DFT results

rev-vdW-DF2 predicts that solid Na(C10H20O5)(hfac) (C10H20O5 has SMILES C1COCCOCCOCCOCCO1) (molecular solid, space group P-1, 2 f.u. per primitive cell, ordered approximation to the disordered crystal) (remark: this method missed its lab check on differences between like compounds) has a change in zero-point energy on sublimation of -5.3 kJ/mol.
rev-vdW-DF2 gives solid Cu(C5H2F7N2)2 (C5H2F7N2 has SMILES N=C(C(F)=C([NH-])C(F)(F)F)C(F)(F)F) (molecular crystal, space group P21/c, 4 formula units per primitive cell) (remark: this method missed its lab check on differences between like compounds) a change in zero-point energy on sublimation of -2.6 kJ/mol.
rev-vdW-DF2 predicts that the sublimation 1/2 Ga2(C7H10F6NO2)2(Me)4(s) → GaC9F6H16NO2(g) (C7H10F6NO2 has SMILES COCCNCC([O-])(C(F)(F)F)C(F)(F)F) (molecular crystal, sp. gr. P21/c, Z(primitive) = 2, assumed isotypic with the In analogue) (remark: this method missed its lab check on differences between like compounds; the molecule's bonds changed as the crystal relaxed, so its structure may be wrong) has a change in zero-point energy on sublimation of -5.4 kJ/mol.
rev-vdW-DF2 predicts that solid Fe2(C2H4OSe2)(CO)6 (C2H4OSe2 has SMILES [Se-]COC[Se-]) (molecular crystal, space group P21, 2 formula units per primitive cell, an ordered model of a disordered crystal) (remark: this method missed its lab check on differences between like compounds) has a change in zero-point energy on sublimation of -3.4 kJ/mol.
rev-vdW-DF2 gives solid Zn(C8H14NO)2 (C8H14NO has SMILES CCCN=C(C)C=C(C)[O-]) (molecular crystal, space group C2, 2 formula units per primitive cell) (remark: this method missed its lab check on differences between like compounds) a change in zero-point energy on sublimation of -5.1 kJ/mol.